Crystal  Space group  Case  Method  Remark  Result
In3Al2GaP3As3  No. 8  (010) surface, 18.4 Å thin film  PBEsol  -  ⟨dNN⟩ 2.421 Å; distance between the top and bottom atomic planes of the slab 16.96 Å; closest atom–atom distance 2.324 Å
BaSnF4  P4/nmm  sheet, 2 layers  PBE+D3(BJ)  -  ⟨dNN⟩ 2.344 Å; thickness between the outermost atoms 19.39 Å; mean interlayer d-spacing 11.04 Å
AlVTe4  P2/m  sheet, 2 layers  PBE+D3(BJ)  -  ⟨dNN⟩ 2.715 Å; thickness between the outermost atoms 10.11 Å; mean interlayer d-spacing 6.599 Å
rhombohedral NaNbO3  No. 161  (11-20) surface, 5.5 Å thin film  PBEsol  -  ⟨dNN⟩ 1.970 Å; distance between the top and bottom atomic planes of the slab 4.345 Å; closest atom–atom distance 1.781 Å
CoMn  No. 166  (10-10) surface, 5.6 Å thin film  PBEsol  doubtful  ⟨dNN⟩ 2.342 Å; distance between the top and bottom atomic planes of the slab 4.687 Å; closest atom–atom distance 2.283 Å
Bi3SbSe2Te4  No. 8  (010) surface, 6.4 Å thin film  PBEsol  -  ⟨dNN⟩ 2.804 Å; distance between the top and bottom atomic planes of the slab 5.519 Å; closest atom–atom distance 2.627 Å
Al3GaTe2SeS  -  sheet  PBEsol  -  ⟨dNN⟩ 2.468 Å; thickness between the outermost atoms 5.293 Å; lattice parameter a 3.848 Å; cell parameter along the b axis 6.627 Å; mean Ga–neighbor distance (4 nearest neighbors) 2.538 Å; mean Al–neighbor distance (4 nearest neighbors) 2.526 Å
orthorhombic WP2  -  (010) surface, 11.1 Å thin film  PBEsol  -  ⟨dNN⟩ 2.274 Å; distance between the top and bottom atomic planes of the slab 10.15 Å; closest atom–atom distance 2.145 Å